Q: What does r2SCAN give for orthorhombic Cu3Ba2O6 (space group Fmmm)?
A: The net magnetization is 0.09 μ_B/atom.

Task: estimate the r2SCAN result for orthorhombic Al2BaSi2 (space group Pnma).
Answer: Ba 5d partial density of states at the Fermi level per eV per Ba atom 0.065, Al 3p partial density of states at the Fermi level per eV per Al atom 0.024 and Si 3p partial density of states at the Fermi level per eV per Si atom 0.10